[r2SCAN+rVV10] L10 MnGa [P4/mmm]: largest atomic magnetic moment = 3.40 μB, magnetization = 0.00 T, magnitude of the spin polarization at the Fermi level = 0.00 %, magnetic energy difference ΔE = E_other − EFM (lowest-energy other order) = -60 meV per magnetic atom [observed: MnGa (L1_0, P4/mmm): saturation magnetisation 0.78 T]
[r2SCAN] Sr2MgGe2O7 [P-421m]: ΔHf = -2.6 eV/atom
[r2SCAN] tin ditelluride [P-3m1, #164]: spectral bandwidth of optical hyperbolicity = 0.00 eV, C* value in CIELAB colour space = 22, L* = 90, a* (CIE 1976 L*a*b*) = -1, b* (yellowness/blueness) = 22, smallest principal plasma frequency ħω_p = 5.99 eV
[r2SCAN] La3Zn3Ge2SbO14 [P3, #143], (02-21) face: E_surf = 1.0 J/m2
[r2SCAN+rVV10] scandium thallium phosphide (Sc2TlP) [R-3m, #166]: K0 = 76 GPa
[r2SCAN+U, with HSE06's ε∞] bismuth manganese vanadium oxide (BiMnVO5) [P-1, #2]: maximum zone-center phonon frequency with LO-TO splitting = 913 1/cm, largest principal refractive index = 2.20
[r2SCAN+rVV10] dimorphite (tetraarsenic trisulfide), (001) face: E_surf = 0.2 J/m2
[r2SCAN] strontium gallium oxide (SrGa4O7) [C2/c, #15], (100) face: E_surf = 1.4 J/m2
[r2SCAN] In3VO7 [Cmcm]: ΔHf = -2.0 eV/atom
[r2SCAN] Ag-Cd compound Ag8Cd [I4/mmm, #139]: V/N = 18 Å^3/atom
[r2SCAN] sodium aluminum fluoride (Na2AlF5) [Cmcm, #63]: theoretical density = 2.58 g/cm^3, energy above the lowest-energy combination of other phases = 39 meV/atom, cohesive energy = 4.71 eV/atom
[Boltzmann equation in r2SCAN] bridgmanite (magnesium metasilicate) [Pnma, #62]: relative coherence contribution to the lattice thermal conductivity at room temperature (r2SCAN) = 5.29 %, ratio of maximum to minimum directional lattice thermal conductivity at room temperature from the Boltzmann transport equation with the r2SCAN functional = 1.08, r2SCAN BTE phonon thermal conductivity κph in the direction of poorest heat conduction at room temperature = 15.04 W/m·K, mean phonon Γ/ω (r2SCAN, 300 K) = 1.2 %, directionally averaged lattice thermal conductivity κL at room temperature from the r2SCAN phonon BTE = 15.75 W/m·K [observed: thermal conductivity 5.1 W/(m K) (perovskite, 300 K, dense body)]
[r2SCAN+U] BiNiO(AsO4) [P-1, #2] (remark: without scattering by spins): r2SCAN+U phonon thermal conductivity in the a direction at room temperature from Boltzmann transport theory = 5.25 W/m·K, b-axis κL at room temperature from the phonon BTE with r2SCAN+U = 4.64 W/m·K, c-axis lattice thermal conductivity at room temperature from the Boltzmann transport equation with r2SCAN+U = 4.90 W/m·K, r2SCAN+U Boltzmann-transport lattice thermal conductivity κl along the highest-κ direction at room temperature = 5.64 W/m·K, r2SCAN+U BTE mean phonon thermal conductivity at room temperature neglecting phonon-isotope scattering = 4.91 W/m·K
[r2SCAN, at 300 K with vibrations] iron gallium germanide (Fe3GaGe2) [P6/mmm, #191]: mean atomic volume at room temperature (r²SCAN, lattice vibrations included) = 14.71 Å^3/atom
[r2SCAN] MnCuAl2 [I4/mmm]: V/N = 13 Å^3/atom
[HSE06] silver copper gallium selenide (AgCuGa2Se4) [I-4, #82]: calculated E_gap = 1.3 eV
[HSEsol] Ga2GeSe [I-42d, #122]: calculated E_gap = 1.2 eV
[r2SCAN+U] strontium copper oxide (SrCu2O2) [I4_1/amd, #141], temperature: 600, carriers: electrons, doping: 19: n-type power factor anisotropy at 600 K (AMSET, best-axis peak over worst-axis value at the same doping) = 1.8, zT_max (n-type, 600 K, assumed κ_lat) = 0.19, electron deformation potential = 3.0 eV, high-frequency dielectric constant used as input to AMSET = 5.1, ε_static as supplied to AMSET = 12.6
[r2SCAN with the gap of HSE06, with independent particles] CaTiGeO5 [C2/c, #15]: max. principal optical refractive index extrapolated to zero photon energy = 2.08, oscillator energy in the single-oscillator model of refractive index dispersion = 7.5 eV
[r2SCAN] Ca-Mn-Al compound CaMn4Al8 [I4/mmm, #139]: K0 = 82 GPa
[BSE on r2SCAN] BaGa2Sb2O7 [R32, #155]: linear dichroism in O K-edge XAS = 2.33 Mb, BSE core-exciton binding energy of the first O K-edge peak = 1.6 eV
[r2SCAN] strontium niobium oxide (Sr3Nb4O12) [Im-3m, #229]: energy width ΔE of the transparent range above the lowest plasmon resonance = 2.39 eV, spectral bandwidth of optical hyperbolicity = 0.00 eV, C* value in CIELAB colour space = 25, L* = 18, a* (CIE 1976 L*a*b*) = 5, b* (yellowness/blueness) = -24
[r2SCAN] Fe-Ni-Zn compound Fe3Ni6Zn [P2_1/m, #11]: V/N = 11 Å^3/atom
[r2SCAN] bismuth scandium sulfide (BiScS3) [Pnma, #62]: ΔHf = -1.3 eV/atom
[Boltzmann equation in PET-MAD, on a structure that the potential relaxed and DFT didn't, with Mg's mass set to 112.4] magnesium germanium arsenide [I-42d, #122], temperature: 300, mass of: Mg, mass: 112.4: off-diagonal share of the phonon thermal conductivity at room temperature (BTE, machine-learned force field, mass of one atomic species changed) = 1.00 %, four-phonon scattering fraction for heat-carrying phonons at room temperature (BTE, MLIP, one element's mass changed) = 8.0 %, phonon mean free path at 50% cumulative lattice thermal conductivity at room temperature (BTE, machine-learning potential, one element's mass changed) = 190.7 nm, κL along a at room temperature (MLIP + BTE, one element's mass changed) = 10.57 W/m·K, κL along b at room temperature (BTE, MLIP, one element's mass modified) = 10.57 W/m·K, c-axis lattice thermal conductivity κl at room temperature from Boltzmann transport with a machine-learning force field (MLFF) and a modified mass for one atomic species = 10.14 W/m·K
[r2SCAN] Mg-Ir-Zn compound MgIrZn2 [Cmcm, #63]: theoretical density = 8.82 g/cm^3, energy above the lowest-energy combination of other phases = 123 meV/atom, cohesive energy = 3.19 eV/atom, N(EF) = 0.31 per eV per atom
[r2SCAN] Hf3GeC2 [P6_3/mmc, #194]: degree of current spin polarization (negative when minority-spin dominated) = 0.00 %, minimum plasma energy ħω_p over all directions = 4.45 eV, largest principal plasma frequency = 5.15 eV, ρλ = 15.8 10⁻¹⁶ Ω m², resistivity × electron MFP, best axis = 14.9 10⁻¹⁶ Ω m², (ρλ)_max (worst axis) = 18.1 10⁻¹⁶ Ω m²
[Boltzmann equation in PET-OMat, on a structure that the potential relaxed and DFT didn't] magnesium aluminum chromium sulfide (Mg2AlCr3S8) [R-3m, #166], temperature: 300 (remark: without scattering by spins): MLIP-based phonon thermal conductivity in the b direction at room temperature from Boltzmann transport theory = 13.50 W/m·K, κL,c(300 K) from MLIP + phonon BTE = 13.56 W/m·K
[r2SCAN+rVV10] BaZn3Al2 [Cmcm]: theoretical density = 5.31 g/cm^3, energy above the lowest-energy combination of other phases = 26 meV/atom, cohesive energy = 2.71 eV/atom, N(EF) = 0.28 per eV per atom
[Meep, on r2SCAN+rVV10] Sc3As2S [Immm, #71]: wire-grid polarizer extinction ratio at 193 nm = 24.0 dB, wire-grid polarizer transmittance at 193 nm = 28 %
[r2SCAN+rVV10] rhombohedral Sb [R-3m]: theoretical density = 6.59 g/cm^3, energy above the lowest-energy combination of other phases = 0 meV/atom, cohesive energy = 2.80 eV/atom, N(EF) = 0.07 per eV per atom [observed: density 6.62 g/cm³ (as-cast), cohesive energy 2.75 eV per atom (rhombohedral)]
[r2SCAN] titanium nitride (Ti5N4) [I4/m, #87] (remark: the magnetic order is undecided): largest atomic magnetic moment = 0.15 μB, magnetization = 0.00 T, magnitude of the spin polarization at the Fermi level = 0.00 %, magnetic energy difference ΔE = E_other − EFM (lowest-energy other order) = -3 meV per magnetic atom